First-principles data

Within DFT (r2SCAN), NiYGe$_{2}$ [No. 63] is found to have a density of 6.91 g/cm³, an energy above competing phases of -16 meV/atom, a cohesive energy of 4.88 eV/atom and a states at Fermi level of 0.40 per eV per atom.
Within DFT (r2SCAN), Al$_{4}$ThTb [No. 191] is found to have a density of 6.34 g/cm³ and a states at Fermi level of 0.309 per eV per atom.
Within DFT (r2SCAN), Os$_{3}$Mg$_{8}$SiH$_{18}$ [No. 221] is found to have a density of 4.75 g/cm³, an energy above competing phases of 5 meV/atom and a cohesive energy of 3.20 eV/atom.
Within DFT (r2SCAN), PtAcSi [No. 109] is found to have a density of 10.47 g/cm³, an energy above competing phases of -60 meV/atom, a cohesive energy of 5.80 eV/atom and a states at Fermi level of 0.61 per eV per atom.
Within DFT (r2SCAN), Eu$_{2}$O$_{2}$S [No. 164] is found to have a density of 6.95 g/cm³, an energy above competing phases of -56 meV/atom, a cohesive energy of 5.44 eV/atom and a states at Fermi level of 0.55 per eV per atom. Measurements on Eu2O2S (P-3m1) find a density of 7.04 g/cm³ (hexagonal).
Within DFT (r2SCAN), Nb$_{5}$P$_{4}$ [No. 87] is found to have a density of 6.07 g/cm³, an energy above competing phases of 179 meV/atom, a cohesive energy of 5.95 eV/atom and a states at Fermi level of 0.37 per eV per atom.
CrLiGeO$_{4}$ [No. 26] was studied in r²SCAN+U, where its density equals 4.88 g/cm³ and its energy above competing phases equals 49 meV/atom. Experimentally, CrLiGeO4 (spinel, Fd-3m) has a density of 4.72 g/cm³ (X-ray density).
Tl$_{3}$KO$_{2}$F$_{4}$ [No. 11] was studied in DFT-PBE, where its density equals 7.05 g/cm³, its energy above competing phases equals 37 meV/atom and its cohesive energy equals 3.36 eV/atom.
PaOI$_{2}$ [No. 160] was studied in r²SCAN+rVV10, where its density equals 7.67 g/cm³, its energy above competing phases equals -63 meV/atom and its cohesive energy equals 5.37 eV/atom.
Within DFT (r2SCAN), BiCaO$_{2}$Br [No. 63] is found to have a density of 6.04 g/cm³ and a cohesive energy of 4.39 eV/atom.
Pd$_{4}$Li$_{7}$H$_{6}$ [No. 139] (no spin) was studied in DFT (r2SCAN), where its density equals 4.67 g/cm³, its cohesive energy equals 2.88 eV/atom and its states at Fermi level equals 0.12 per eV per atom.
Within DFT (r2SCAN), ScCu$_{2}$TmS$_{4}$ [No. 10] is found to have a density of 5.18 g/cm³ and an energy above competing phases of 21 meV/atom.
anti-Th3P4-type Y$_{4}$Sb$_{3}$ was studied in DFT-PBE, where its density equals 6.14 g/cm³, its energy above competing phases equals 23 meV/atom, its cohesive energy equals 4.59 eV/atom and its states at Fermi level equals 1.05 per eV per atom.
Within DFT (r2SCAN), LiZnVO₄ (lithium zinc vanadate) [Cmcm, orthorhombic] is found to have a density of 4.15 g/cm³, an energy above competing phases of 23 meV/atom and a cohesive energy of 5.03 eV/atom. As measured, LiZnVO4 (spinel, Fd-3m) has a density of 4.34 g/cm³ (high-pressure spinel form, X-ray density).
Within DFT (r2SCAN), IrGa3 [Cmcm] is found to have a density of 9.73 g/cm³, an energy above competing phases of 128 meV/atom, a cohesive energy of 4.19 eV/atom and a states at Fermi level of 0.36 per eV per atom.
Cu$_{4}$MgY [No. 216] was studied in DFT (r2SCAN), where its density equals 6.62 g/cm³, its energy above competing phases equals -33 meV/atom, its cohesive energy equals 3.79 eV/atom and its states at Fermi level equals 0.39 per eV per atom.
AcSrI$_{5}$ [No. 10] was studied in r²SCAN+rVV10, where its density equals 4.83 g/cm³, its energy above competing phases equals 90 meV/atom and its cohesive energy equals 3.66 eV/atom.
NaTaO3 [R3c] was studied in DFT (r2SCAN), where its density equals 7.08 g/cm³, its energy above competing phases equals -52 meV/atom and its cohesive energy equals 6.39 eV/atom. As measured, NaTaO3 (Pnma) has a density of 7.127 g/cm³ (single crystal).
CdSrClF$_{3}$ [No. 129] was studied in r²SCAN+rVV10, where its density equals 5.08 g/cm³ and its cohesive energy equals 4.29 eV/atom.
OsLu$_{2}$Li [No. 225] was studied in DFT (r2SCAN), where its density equals 11.84 g/cm³, its cohesive energy equals 4.89 eV/atom and its states at Fermi level equals 0.617 per eV per atom.
BiPd$_{2}$Dy$_{4}$Ca [No. 140] was studied in DFT (r2SCAN), where its density equals 8.87 g/cm³, its energy above competing phases equals 54 meV/atom and its states at Fermi level equals 0.80 per eV per atom.
Within r²SCAN+rVV10, AgAlGeSe4 [I-4] is found to have a density of 4.88 g/cm³, an energy above competing phases of 3 meV/atom and a cohesive energy of 3.64 eV/atom.
ThTe3 [P21/m] was studied in r²SCAN+rVV10, where its density equals 7.15 g/cm³, its energy above competing phases equals -24 meV/atom and its cohesive energy equals 4.61 eV/atom. Measurements on it find a density of 7.44 g/cm³ (ZrSe3 type, monoclinic, X-ray density, X-ray diffraction).
VCrO$_{5}$ [No. 85] was studied in r²SCAN+U, where its density equals 3.45 g/cm³.